DFT results

| formula | symmetry | functional | remark | result |
|---|---|---|---|---|
| Ir3Cr(111) surface | No. 221 | r²SCAN | - | molecular H2O adsorption energy (DFT, r2SCAN) -0.72 eV |
| SnTi3O8 | No. 3 | r2SCAN+U (on a learned potential's structures, which DFT didn't relax again where its forces were small, with any size correction from that potential's own relaxations) | here with no correction for the supercell's size | migration energy for vacancy-mediated O diffusion along the most favorable pathway 1.40 eV |
| Sn2Ba5O9 | No. 5 | r²SCAN | - | calculated density 6.48 g/cc; formation energy with respect to competing phases 10 meV per atom; energy of cohesion 5.26 eV atom⁻¹ |
| CdPbCaF6 | No. 164 | GLLB-SC | - | theoretical ΔEg (smallest vertical gap minus band gap, GLLB-SC) 0.58 eV |